First-principles data

Task: estimate the r²SCAN result for an O atom (bonded to 1 In and 2 Ga; 2.66 Å from the defect) at an O vacancy holding one H (charge -1; as H on metal; the missing O was bonded to 3 Ga; nearest metals Ga at 1.6 Å, Ga at 2.1 Å, Ga at 2.9 Å, In at 3.1 Å and In at 3.4 Å) in amorphous In-Ga oxide (In:Ga = 1:2) (remark: not checked against measurements; a learned potential made the glass; metals trap two of the electrons, and in HSE06 such forms are almost never as stable as charge +1; includes a lasting rearrangement of the glass; without the cell's charged background, about 0.2 eV higher per unit of positive charge; with the core hole its sign may differ).
Answer: O 1s binding energy shift in the initial-state approximation, relative to the O mean in the pristine film 0.01 eV and initial-state ΔBE(O 1s) vs. the same atom without the defect 0.00 eV

Q: What does r²SCAN give for an O atom (bonded to 2 Ga and 1 Zn; 3.82 Å from the defect) at an O vacancy (charge +2; the missing O was bonded to 2 Ga and 1 Zn; nearest metals Ga at 2.1 Å, Ga at 2.4 Å, Ga at 2.8 Å, Ga at 3.0 Å and Zn at 3.2 Å) in amorphous 1:4:1 indium-gallium-zinc oxide (remark: not checked against measurements; a learned potential made the glass; without the cell's charged background, about 0.2 eV higher per unit of positive charge; with the core hole its sign may differ)?
A: The O 1s binding energy shift in the initial-state approximation, relative to the O mean in the pristine film is 0.14 eV and the initial-state ΔBE(O 1s) vs. the same atom without the defect is 0.05 eV.

Q: What does r²SCAN give for an O atom (bonded to 2 In and 1 Ga; 2.82 Å from the defect) at an O vacancy holding one H (charge -1; as H on metal; the missing O was bonded to 3 In; nearest metals In at 1.7 Å, In at 1.7 Å, In at 2.2 Å, Zn at 3.1 Å and Zn at 3.3 Å) in low-density amorphous InGaZnO4 (4.75 g/cm³) (remark: not checked against measurements; a learned potential made the glass; it may ionize in a larger cell; metals trap two of the electrons, and in HSE06 such forms are almost never as stable as charge +1; without the cell's charged background, about 0.2 eV higher per unit of positive charge; with the core hole its sign may differ)?
A: The O 1s binding energy shift in the initial-state approximation, relative to the O mean in the pristine film is -0.41 eV and the initial-state ΔBE(O 1s) vs. the same atom without the defect is 0.23 eV.

Q: What does r²SCAN give for an O atom (bonded to 3 In and 1 Ga; 3.89 Å from the defect) at interstitial H (charge -1; as a hydroxyl; nearest metals In at 2.3 Å, Zn at 2.3 Å, Zn at 2.6 Å, In at 2.7 Å and In at 2.8 Å) in amorphous 3:1:1 indium-gallium-zinc oxide (remark: not checked against measurements; a learned potential made the glass; it may ionize in a larger cell; metals trap two of the electrons, and in HSE06 such forms are almost never as stable as charge +1; without the cell's charged background, about 0.2 eV higher per unit of positive charge; with the core hole its sign may differ)?
A: The O 1s binding energy shift in the initial-state approximation, relative to the O mean in the pristine film is 0.11 eV and the initial-state ΔBE(O 1s) vs. the same atom without the defect is -0.08 eV.

Task: estimate the r²SCAN result for an O atom (bonded to 3 Ga; 3.02 Å from the defect) at an O vacancy (charge +2; the missing O was bonded to 2 In and 2 Ga; nearest metals Ga at 2.1 Å, In at 2.3 Å, Ga at 2.4 Å, In at 2.7 Å and Ga at 3.3 Å) in amorphous In-Ga-Zn oxide (In:Ga:Zn = 2:3:1) (remark: not checked against measurements; a learned potential made the glass; without the cell's charged background, about 0.2 eV higher per unit of positive charge; with the core hole its sign may differ).
Answer: O 1s binding energy shift in the initial-state approximation, relative to the O mean in the pristine film 0.94 eV and initial-state ΔBE(O 1s) vs. the same atom without the defect 0.27 eV

Q: What does r²SCAN give for an O atom (bonded to 2 In and 2 Ga; 2.69 Å from the defect) at an O vacancy holding two H (charge +2; as one H on metal and a hydroxyl; the missing O was bonded to 3 Ga; nearest metals Ga at 1.9 Å, Ga at 2.2 Å, Ga at 2.3 Å, In at 3.5 Å and Ga at 3.7 Å) in non-crystalline In-Ga oxide of metal composition In:Ga = 1:5 (remark: not checked against measurements; a learned potential made the glass; without the cell's charged background, about 0.2 eV higher per unit of positive charge; with the core hole its sign may differ)?
A: The O 1s binding energy shift in the initial-state approximation, relative to the O mean in the pristine film is 0.73 eV and the initial-state ΔBE(O 1s) vs. the same atom without the defect is 0.10 eV.

Q: What does r²SCAN give for an O atom (of a hydroxyl; neighbours Ga at 1.88 Å (which has 4 O), Ga at 1.94 Å (5 O); H at 0.976 Å; 0.98 Å from the defect) at interstitial H (charge +1; as a hydroxyl; nearest metals Ga at 2.5 Å, Ga at 2.5 Å, Ga at 2.8 Å, Ga at 2.9 Å and Ga at 3.2 Å) in amorphous-phase Ga2O3 (remark: not checked against measurements; a learned potential made the glass; includes a lasting rearrangement of the glass; without the cell's charged background, about 0.2 eV higher per unit of positive charge; with the core hole its sign may differ)?
A: The O 1s binding energy shift in the initial-state approximation, relative to the O mean in the pristine film is 1.05 eV and the initial-state ΔBE(O 1s) vs. the same atom without the defect is 0.66 eV.

Q: What does r²SCAN give for an O atom (bonded to 2 In and 2 Zn; 2.38 Å from the defect) at an O vacancy holding two H (charge 0; as two H on metals; the missing O was bonded to 4 In; nearest metals In at 2.2 Å, In at 2.3 Å, In at 2.4 Å, In at 2.8 Å and Zn at 3.0 Å) in amorphous 2:1:3 indium-gallium-zinc oxide (remark: not checked against measurements; a learned potential made the glass; with the core hole its sign may differ)?
A: The O 1s binding energy shift in the initial-state approximation, relative to the O mean in the pristine film is 0.11 eV and the initial-state ΔBE(O 1s) vs. the same atom without the defect is 0.17 eV.

Q: What does r²SCAN give for an O atom (bonded to 1 Ga and 3 Zn; 2.73 Å from the defect) (the higher in shift of 2 such) at an O vacancy (charge +2; the missing O was bonded to 2 Ga and 2 Zn; nearest metals Ga at 1.8 Å, Ga at 2.0 Å, Zn at 2.1 Å, Zn at 2.6 Å and Zn at 3.4 Å) in non-crystalline Ga-Zn oxide of metal composition Ga:Zn = 1:1 (remark: not checked against measurements; a learned potential made the glass; without the cell's charged background, about 0.2 eV higher per unit of positive charge; with the core hole its sign may differ)?
A: The O 1s binding energy shift in the initial-state approximation, relative to the O mean in the pristine film is 0.59 eV and the initial-state ΔBE(O 1s) vs. the same atom without the defect is 0.42 eV.

Q: What does r²SCAN give for an O atom (bonded to 4 In; 3.09 Å from the defect) at an O vacancy with one H 3.8 Å away (charge -1; as H on metal; the missing O was bonded to 3 In; the metals nearest to the vacant site are In at 1.8 Å, In at 1.9 Å, In at 2.2 Å, In at 3.5 Å and In at 3.5 Å) in amorphous-phase In2O3 (remark: not checked against measurements; a learned potential made the glass; it may ionize in a larger cell; metals trap two of the electrons, and in HSE06 such forms are almost never as stable as charge +1; without the cell's charged background, about 0.2 eV higher per unit of positive charge; with the core hole its sign may differ)?
A: The O 1s binding energy shift in the initial-state approximation, relative to the O mean in the pristine film is 0.21 eV and the initial-state ΔBE(O 1s) vs. the same atom without the defect is 0.14 eV.

Task: estimate the r²SCAN result for an O atom (bonded to 3 In and 1 Ga; 3.60 Å from the defect) at interstitial H (charge -1; as a hydroxyl; nearest metals Zn at 2.6 Å, In at 2.6 Å, In at 2.9 Å, In at 2.9 Å and In at 3.0 Å) in amorphous 2:1:2 indium-gallium-zinc oxide (remark: not checked against measurements; a learned potential made the glass; it may ionize in a larger cell; metals trap two of the electrons, and in HSE06 such forms are almost never as stable as charge +1; without the cell's charged background, about 0.2 eV higher per unit of positive charge; with the core hole its sign may differ).
Answer: O 1s binding energy shift in the initial-state approximation, relative to the O mean in the pristine film -0.19 eV and initial-state ΔBE(O 1s) vs. the same atom without the defect -0.17 eV

Q: What does r²SCAN give for an O atom (bonded to 3 Ga; 2.35 Å from the defect) at interstitial H (charge -1; as a hydroxyl; nearest metals Ga at 2.4 Å, Ga at 2.5 Å, Ga at 2.6 Å, Ga at 3.1 Å and Ga at 3.2 Å) in non-crystalline Ga-Zn oxide of metal composition Ga:Zn = 5:1 (remark: not checked against measurements; a learned potential made the glass; metals trap two of the electrons; includes a lasting rearrangement of the glass; without the cell's charged background, about 0.2 eV higher per unit of positive charge; with the core hole its sign may differ)?
A: The O 1s binding energy shift in the initial-state approximation, relative to the O mean in the pristine film is 0.67 eV and the initial-state ΔBE(O 1s) vs. the same atom without the defect is -0.10 eV.

Q: What does r²SCAN give for an O atom (bonded to 2 In and 1 Zn; 3.17 Å from the defect) at interstitial H (charge -1; as H on metal; nearest metals In at 1.8 Å, In at 1.9 Å, In at 3.0 Å, In at 3.4 Å and Zn at 3.7 Å) in amorphous In-Zn oxide (In:Zn = 2:1) (remark: not checked against measurements; a learned potential made the glass; usually not the lowest form at this charge; includes a lasting rearrangement of the glass; without the cell's charged background, about 0.2 eV higher per unit of positive charge; with the core hole its sign may differ)?
A: The O 1s binding energy shift in the initial-state approximation, relative to the O mean in the pristine film is 0.15 eV and the initial-state ΔBE(O 1s) vs. the same atom without the defect is 0.12 eV.

Task: estimate the r²SCAN result for an O atom (bonded to 2 In and 2 Ga; 3.63 Å from the defect) at an O vacancy (charge 0; the missing O was bonded to 2 In, 1 Ga and 1 Zn; nearest metals Zn at 1.7 Å, In at 2.1 Å, In at 2.1 Å, Ga at 2.5 Å and In at 3.3 Å) in amorphous 1:2:1 indium-gallium-zinc oxide (remark: not checked against measurements; a learned potential made the glass; with the core hole its sign may differ).
Answer: O 1s binding energy shift in the initial-state approximation, relative to the O mean in the pristine film 0.15 eV and initial-state ΔBE(O 1s) vs. the same atom without the defect 0.03 eV

Q: What does r²SCAN give for an O atom (bonded to 3 Ga; 2.59 Å from the defect) at an O vacancy holding one H (charge +1; as H on metal; the missing O was bonded to 2 Ga and 1 Zn; nearest metals Zn at 1.9 Å, Ga at 2.0 Å, Ga at 2.5 Å, Ga at 3.1 Å and Ga at 3.2 Å) in non-crystalline Ga-Zn oxide of metal composition Ga:Zn = 2:1 (remark: not checked against measurements; a learned potential made the glass; without the cell's charged background, about 0.2 eV higher per unit of positive charge; with the core hole its sign may differ)?
A: The O 1s binding energy shift in the initial-state approximation, relative to the O mean in the pristine film is 0.78 eV and the initial-state ΔBE(O 1s) vs. the same atom without the defect is 0.36 eV.

Q: What does r²SCAN give for an O atom (bonded to 2 In and 2 Ga; 3.30 Å from the defect) at interstitial H (charge +1; as a hydroxyl; nearest metals Ga at 2.3 Å, Ga at 2.5 Å, In at 2.7 Å, In at 2.8 Å and Ga at 3.3 Å) in amorphous In-Ga oxide (In:Ga = 1:1) (remark: not checked against measurements; a learned potential made the glass; includes a lasting rearrangement of the glass; without the cell's charged background, about 0.2 eV higher per unit of positive charge; with the core hole its sign may differ)?
A: The O 1s binding energy shift in the initial-state approximation, relative to the O mean in the pristine film is 0.69 eV and the initial-state ΔBE(O 1s) vs. the same atom without the defect is 0.10 eV.